When a surface In atom (bonded to 4 O, and to F of the adsorbate; 1.2 Å below the adsorbate-free surface's top heavy atom) beside reacted MoF6 (split into F5MoO (with O from the slab, on In) and F (on In)) on fluorinated bixbyite In2O3(111), with 3.4 bridging F per nm² (coverage 0.56 per nm²) is calculated with r2SCAN ΔSCF on r2SCAN+rVV10 geometries (remark: its lab check passed, but had no case like this; its calibration, in a metal, may not carry over; other products may be lower), the binding energy Eb of the indium 3d5/2 level with respect to the vacuum level of the surface without adsorbates (calibrated to one measured line) is 450.23 eV. We ran PBEsol ΔSCF on r2SCAN+rVV10 geometries on an In atom (in CH3In; bonded to C, and to 2 Ge of the surface) of the adsorbed product of the step InMe2* → InMe* + Me* (earlier: InMe3 dissociates at its bond to Me) on clean Ge(100)-p(2×2) surface with asymmetric dimers (coverage 0.78 per nm²) (remark: its lab check passed, but had no case like this; its calibration, in a metal, may not carry over; the product may have lower forms) and found that its binding energy Eb of the indium 3d5/2 level with respect to the vacuum level of the surface without adsorbates (calibrated to one measured line) is 448.92 eV.